CCSD(T)//ωB97X-D3(BJ) predicts that the electron-induced dipolar dissociation of gaseous ZrCl2(NH2)2 into ZrCl2(NH2)⁺ and NH2⁻ (remark: not checked against measurements) has a thermochemical onset at 0 K of 10.69 eV. DFT-r2SCAN gives H at the Σ3 (112)[1-10] symmetric tilt grain boundary (coherent twin) in bcc Mo (interstitial solute, N/A = 2.74 nm⁻²) a nearest-neighbor H-Mo distance (shortest) of 1.96 Å, a Q_Bader of solute H of -0.49 e and a Δδ_n (normal expansion, relative to clean GB) of 0.04 Å. DFT-PBEsol gives the Σ59 (553)[1-10] symmetric tilt grain boundary in rock-salt ZrN (remark: not checked against measurements) a grain boundary energy of 2.450 J/m2. DFT (LDA) predicts that tin-doped Hf0.5Zr0.5O2 in the polar Pca2_1 phase, Sn on 6.25% of cation sites (at zero stress, one Hf15Zr15Sn2O64 SQS realization, spatially uniform switching, roles of polar and spacer layers exchanged) (remark: not checked against measurements) has an energy of the switched state relative to the initial state, with the dopant sites unchanged of 0.1 meV per formula unit and a P_sp (half the switching charge along c) of 55.3 μC/cm2. DFT-r2SCAN predicts that an O atom (bonded to 1 In and 3 Zn; 3.97 Å from the defect) at an O vacancy (charge 0; the missing O was bonded to 4 In; nearest metals In at 1.7 Å, In at 1.8 Å, In at 2.5 Å, Zn at 2.9 Å and In at 2.9 Å) in amorphous In-Zn oxide (In:Zn = 1:2) (remark: not checked against measurements; a learned potential made the glass; includes a lasting rearrangement of the glass; with the core hole its sign may differ) has an initial-state chemical shift of the O 1s binding energy from its mean in the defect-free film of 0.25 eV and an initial-state chemical shift of the O 1s XPS binding energy from the same atom's defect-free value of 0.20 eV. DFT-r2SCAN gives an H atom (of a hydroxyl; nearest O at 0.975 and 2.34 Å; its O has Ga at 1.89 Å (which has 4 O), In at 2.31 Å (4 O)) at interstitial H (charge -1; as a hydroxyl; nearest metals Ga at 2.5 Å, In at 2.8 Å, Zn at 3.1 Å, Ga at 3.2 Å and Zn at 5.4 Å) in InGaZnO4 (amorphous, low density, 5.24 g/cm³) (remark: such values missed their lab check, which had only other elements; a learned potential made the glass; it may ionize in a larger cell; metals trap two of the electrons, and in HSE06 such forms are almost never as stable as charge +1; includes a lasting rearrangement of the glass) a ²H C_Q of 0.271 MHz and an EFG asymmetry parameter η of 0.04. r2SCAN with HSE06 band edges gives an interstitial Pd atom (Pd_{i}) in wurtzite zinc(II) oxide [P6_3mc] (at the chemical-potential limit giving the lowest formation energy, Δμ(Pd) = 0 eV (elemental reference)) (remark: a lower state may be missing; not checked against measurements) a defect formation energy of the +2 charge state for E_F at the valence band edge of 1.35 eV, a defect formation energy of the +1 charge state for E_F at the valence band edge of 2.29 eV, a defect formation energy of the 0 charge state for E_F at the valence band edge of 3.93 eV and a defect formation energy E^f for a mid-gap Fermi level of 3.57 eV. r2SCAN ΔSCF on r2SCAN+rVV10 geometries gives a C atom (bonded to 3 H and C; one of 2 alike) of intact adsorbed AlMe2(OiPr) on am-SiO2 with a surface OH concentration of 4.1 per nm² (θ = 0.69 nm⁻²) (remark: its lab check passed, but had no case like this; one small patch, and a learned potential made the glass; the surface is metastable, as it has a lower form; at best metastable, as a reacted form is lower) a BE(C 1s) relative to E_vac of the surface prior to adsorption (single-line experimental calibration) of 290.56 eV.